Simulation summary

Formula	Symmetry	Case	Method	Remark	Result
MoSTe	-	neutral Mo vacancy defect (VMo) in a sheet, with +1% equibiaxial in-plane strain applied to a 36-atom cell	PBE	doubtful	ionization energy 4.43 eV
Li4MgHg2Ge	R3m	-	PET-MAD-S 1.6 (machine-learned potential)	-	Voigt–Reuss–Hill shear modulus 15.44 GPa; isotropic Young's modulus in the Voigt–Reuss–Hill (VRH) scheme 41.07 GPa; elastic stiffness constant C11 75.34 GPa; elastic stiffness constant C12 26.44 GPa; elastic stiffness constant C13 16.35 GPa; elastic stiffness constant C33 92.71 GPa